Task: estimate the HSE06 result for a native C interstitial neighboring O at an interstitial site in 4H-silicon carbide (4H polytype, charge -1, spin 1/2, about Cs symmetry, nucleus: C with 4 Si at 1.83 to 1.94 Å, 3.13 Å from the atom with the most spin, mean of 2 alike).
Answer: A(¹³C) principal value (smallest in magnitude) 21.3 MHz, A(¹³C) principal value (second largest in magnitude) 21.6 MHz, ¹³C hyperfine tensor eigenvalue with the largest absolute value 28.6 MHz and core polarisation term of the ¹³C isotropic HFCC -1.81 MHz